Computed values

CoNi3GeSi3 (Pm, #6) by DFT (PBEsol) -> softest optical mode frequency at q = 0 (negative if unstable) 138.6 1/cm
FePd3 (Pm-3m), on the lattice of FeNi3 by r2SCAN meta-GGA -> total DOS at the Fermi energy 0.540 states/eV per atom, mean magnitude of the group velocity on the Fermi surface 4.057 10⁵ m/s, spin polarisation of the electronic states near the Fermi level -48.09 %, maximum atom-resolved spin moment 3.162 μB [measured: unstrained FePd3 (AuCu3 type, Pm-3m): ordered moment 2.73 μB (for Fe, literature value, atomic order possibly incomplete)]